Co₄CuS₈ (space group F4̄3m); DFT-r2SCAN; bulk modulus: 86 GPa